Within r²SCAN+rVV10, a shorted capacitor of polar (Pca21) ZrO2 (001) between Ti-ended TiN(111) electrodes (8 cation planes thick, rock-salt TiN strained to fit the film, abrupt single-domain model, polarization counted from cubic fluorite, with 1/2 F added for each outermost cation at its top interface, at the top electrode) (remark: this method missed its lab check; a band edge is near the Fermi level in r2SCAN+rVV10, so carriers may spill into the film; includes any change in the interface's bonding) is found to have a screening length λ_eff of -0.007 Å.